Calculated properties

Within LDA, YLuO3 [R3c] is found to have an Y2O3–Lu2O3 mixing energy (R-3c endmembers as reference) of -2.087 meV atom⁻¹.